[r2SCAN] monoclinic HfO2 in P21/c, interstitial C, net spin 0 μB at charge 0 and 1 μB at charge -1, in a metastable form at charge 0 (remark: one charge is never the lowest (negative U)): mass-weighted structural difference ΔQ = (Σ m_i ΔR_i²)^½ between charge states 0 and -1 = 3.32 amu^½ Å, peak atomic displacement for the 0/-1 charge-state pair = 0.42 Å